First-principles data

(010) Y2MgGeO6 surface [#14]; G0W0@r²SCAN, with the vacuum from r²SCAN; E_vac − E_VBM (G0W0, lowest-energy surface) 8.43 eV; EA (G0W0, most stable surface) 0.92 eV
(0001) Na2BaO2 surface [#164]; band alignment in G0W0 (on r²SCAN's bands) (remark: about 0.4 eV more on a face of like energy); E_vac − E_VBM (G0W0, lowest-energy surface) 4.24 eV; electron affinity from one-shot GW -0.77 eV
(010) RaSiN2 surface [#64]; band alignment in G0W0 (on r²SCAN's bands); E_vac − E_VBM (G0W0, lowest-energy surface) 2.58 eV; electron affinity from one-shot GW -1.69 eV
(10-11) Na2SO4 surface [#180]; band alignment in G0W0 (on r²SCAN's bands) (remark: a learned potential puts a cut that couldn't be used 0.06 J/m² lower); E_vac − E_VBM (G0W0, lowest-energy surface) 7.86 eV; electron affinity from one-shot GW -0.63 eV